Calculated properties

According to MACE-MPA-0 (machine-learned potential), CsRb3Au4O4 (Imm2) has a transverse acoustic velocity vT in polycrystalline form of 1.246 km/s and a θD from elastic constants of 140.0 K.
According to MACE-MPA-0 (machine-learned potential), monoclinic CsRbAg6TeS3 (Cm) has a transverse acoustic velocity vT in polycrystalline form of 1.158 km/s and a θD from elastic constants of 119.4 K.
At the PET-OMat-S (machine-learned potential) level, monoclinic CuIrRu8Ni6 (C2/m) shows a transverse acoustic velocity vT in polycrystalline form of 3.198 km/s and a θD from elastic constants of 454.4 K.
According to PET-MAD-S 1.6 (machine-learned potential), orthorhombic Ti12SnPb3 (Imm2) has a transverse acoustic velocity vT in polycrystalline form of 1.934 km/s and a θD from elastic constants of 245.4 K.
According to MACE-MPA-0 (machine-learned potential), monoclinic Cu2AlGaSeTe3 (Cm) has a transverse acoustic velocity vT in polycrystalline form of 1.974 km/s and a θD from elastic constants of 219.5 K.
At the DFT (r2SCAN) level, orthorhombic MgZr5ScSn (Amm2) shows a transverse acoustic velocity vT in polycrystalline form of 2.702 km/s and a θD from elastic constants of 317.9 K.
At the SevenNet-0 (machine-learned potential) level, OsRu8As6 (R-3) shows a transverse acoustic velocity vT in polycrystalline form of 1.456 km/s and a θD from elastic constants of 196.7 K.
At the PET-MAD-S 1.6 (machine-learned potential) level, orthorhombic Y8P4Te3Se (Imm2) shows a transverse acoustic velocity vT in polycrystalline form of 2.805 km/s and a θD from elastic constants of 313.5 K.
At the PET-MAD-S 1.6 (machine-learned potential) level, monoclinic CsKLiSb (P21/m) shows a transverse acoustic velocity vT in polycrystalline form of 1.493 km/s and a θD from elastic constants of 146.2 K.
According to DFT (PBEsol), tetragonal Pt4Ni3Sn (I4/mmm) has a transverse acoustic velocity vT in polycrystalline form of 2.192 km/s and a θD from elastic constants of 305.4 K.
According to EAM (force field), orthorhombic MoW2Pt6Cu3 (Cmmm) has a transverse acoustic velocity vT in polycrystalline form of 1.637 km/s and a θD from elastic constants of 225.3 K.
At the PET-OMat-S (machine-learned potential) level, monoclinic CuCd2GaTe2S2 (C2) shows a transverse acoustic velocity vT in polycrystalline form of 1.921 km/s and a θD from elastic constants of 214.0 K.
At the hybrid DFT (HSE06) level, monoclinic Y4SiPTeSe (P2/m) shows a transverse acoustic velocity vT in polycrystalline form of 3.106 km/s and a θD from elastic constants of 349.2 K.
At the DFT (r2SCAN) level, monoclinic Ta4V4GaGe3 (P2/m) shows a transverse acoustic velocity vT in polycrystalline form of 3.042 km/s and a θD from elastic constants of 409.0 K.
At the DFT (PBEsol) level, Cd2PbGeP4 (I-4) shows a transverse acoustic velocity vT in polycrystalline form of 2.381 km/s and a θD from elastic constants of 273.6 K.
At the MACE-MPA-0 (machine-learned potential) level, tetragonal Hf4IrAuSi4 (P4/m) shows a transverse acoustic velocity vT in polycrystalline form of 2.568 km/s and a θD from elastic constants of 334.8 K.